Calculations on a freestanding HfO2 membrane with (-101) faces and 8 cation layers, derived from the monoclinic P21/c polymorph (each face with 3 O exchanged for NH per 35 Å²) with r2SCAN+rVV10 (remark: not checked against measurements) yield a mean d(M–NH) for surface NH bonded to 3 cations of 2.20 Å, an avg. NH Bader charge (at the surface, bound to 3 cations) of -1.21 e, a mean d(M–NH2) for surface NH2 bonded to 2 cations of 2.29 Å, an avg. NH2 Bader charge (at the surface, bound to 2 cations) of -0.64 e, an avg. bond length of surface O (CN = 3) of 2.08 Å and a Bader partial charge averaged over surface oxygen atoms bridging 3 cations of -1.31 e.
With r2SCAN+rVV10, we obtain for a freestanding Hf0.5Zr0.5O2 membrane with (-101) faces and 8 cation layers, derived from the monoclinic P21/c polymorph (ordering: alternating Hf/Zr planes, surface substitution: O → NH, 3 per face per cell, cell area: 35 Å²) (remark: not checked against measurements) a mean d(M–NH) for surface NH bonded to 3 cations of 2.21 Å, an avg. NH Bader charge (at the surface, bound to 3 cations) of -1.21 e, a mean d(M–NH2) for surface NH2 bonded to 2 cations of 2.31 Å, an avg. NH2 Bader charge (at the surface, bound to 2 cations) of -0.64 e, an avg. bond length of surface O (CN = 3) of 2.09 Å and a Bader partial charge averaged over surface oxygen atoms bridging 3 cations of -1.32 e.
With r2SCAN+rVV10, we obtain for a slab model of the orthorhombic Pca21 ZrO2 (111) surface (free-standing, 5 cation layers) (polarization along c, NH substituted for O on both surfaces, 2 per surface per 46 Å² cell) (remark: not checked against measurements) an average cation–NH bond length for 3-fold coordinated NH on the positive polar surface of 2.30 Å, a mean q_Bader of NH bound to 3 cations (P+ surface) of -1.25 e, an average metal–oxygen bond distance for O bonded to 2 cations at the positively poled surface of 2.02 Å, a mean Bader charge of 2-coordinate oxygen at the positively polarised face of -1.29 e, an average metal–oxygen bond distance for O bonded to 3 cations at the positively poled surface of 2.15 Å and a mean Bader charge of 3-coordinate oxygen at the positively polarised face of -1.36 e.